Calculated properties

Task: estimate the r2SCAN+rVV10 result for Mg3V2O8 in Cmce.
Answer: hole self-trapping energy 0.59 eV and depth of the self-trapped hole's level 1.67 eV

Q: What does r2SCAN+rVV10 give for GeSiO4 in P3_121?
A: The hole self-trapping energy is 0.79 eV and the depth of the self-trapped hole's level is 2.06 eV.